{"formula": "unsupported (100) nanosheet comprising 7 cationic layers of t-HfO2 (P42/nmc)", "case": "Miller indices referred to a 3.6 × 3.6 × 5.2 Å cell, clean surface", "xc": "one-shot HSE06 on r2SCAN+rVV10 orbitals and geometries", "remark": "not checked against measurements; the k-mesh can miss a band edge", "ionisation energy (mean of both faces) [eV]": 6.42, "electron affinity (mean of both faces) [eV]": 1.28, "calculated band gap (counting any surface states) [eV]": 5.14}
{"formula": "a free-standing (111) film of 4 cation layers cut from polar orthorhombic (Pca21) ZrO2", "case": "polar axis c, bare", "xc": "r2SCAN+rVV10", "remark": "the same calculation in HSE06 missed its lab check; the k-mesh can miss a band edge", "ionisation energy (from the bulk band edge, polarization's positive face) [eV]": 6.89, "ionisation energy (from the bulk band edge, polarization's negative face) [eV]": 7.96}
{"formula": "free-standing (110) slab of polar orthorhombic (Pca21) Hf0.5Zr0.5O2 with 8 cation layers", "case": "unpassivated surfaces, +3% equibiaxial strain, polar direction c, Hf and Zr ordered in alternate layers", "xc": "r2SCAN+rVV10", "remark": "the same calculation in HSE06 missed its lab check; the k-mesh can miss a band edge", "ionisation energy (from the bulk band edge, mean of both faces) [eV]": 6.17}